MACE-MPA-0 (machine-learned potential) run on HfMn4Al8 [I4/mmm, tetragonal], +1.5% shear strain between [110] and [001] finished: E_strained − E_unstrained = 0.666 meV/atom, tangential stress = 0.993 GPa
DFT (PBEsol) run on Cu2Al3 [Immm], +1.6% uniaxial strain along [100], other dimensions held finished: mean distance to the closest neighbouring atom = 2.642 Å, minimum first-shell distance around Al = 2.633 Å, longest Al–neighbour distance in the first coordination sphere = 2.867 Å
DFT-LDA run on Bi3TiAl2O9 [P4/mmm, tetragonal], at 12 GPa finished: density of states N(E) averaged over approximately E_F ± 0.4 eV = 0.181 states/eV per atom
PET-MAD-S 1.6 (machine-learned potential) run on TaNbN2 [P-6, hexagonal], -1.5% biaxial strain in the (0001) plane finished: E_strained − E_unstrained = 10.32 meV/atom, mean biaxial stress (tension positive) = -9.710 GPa